crystal & space group & system & theory & incompressibility [GPa] & observed \\
\hline
germanium & - & - & rSCAN & 72 & bulk modulus 77 GPa (diamond structure, single crystal) \\
MgZnSe2 & R3m & - & PBEsol & 55 & - \\
FePt$_{5}$ & P$\bar{3}$m1, trigonal & - & EAM (force field) & 256 & - \\
CdS & P63mc & on the lattice of CdSe & LDA & 36 & unstrained CdS (wurtzite, P63mc): bulk modulus 62 GPa (298 K) \\
RuCuAl2 & P4/mmm & - & PBEsol & 171 & - \\
TiSSe & P3m1, trigonal & - & PBE+D3(BJ) & 42 & - \\
Mg$_{3}$PAs & Pmm2, orthorhombic & - & PBEsol & 51 & - \\
Sr$_{2}$PbTiO$_{6}$ & P4/mmm, tetragonal & - & MACE-MPA-0 (machine-learned potential) & 131 & - \\
Janus SnSSe & P3m1, trigonal & - & LDA & 44 & - \\
B2 YMg & Pm$\bar{3}$m, cubic & - & PET-OMAD-S (machine-learned potential) & 41 & bulk modulus 42 GPa (Voigt average from measured stiffnesses) \\
MgScGaO$_{4}$ & R3m, rhombohedral & - & SevenNet-l3i5 (machine-learned potential) & 151 & - \\
LiMo$_{3}$S$_{6}$ & P$\bar{3}$m1, trigonal & - & GFN1-xTB (tight binding) & 56 & - \\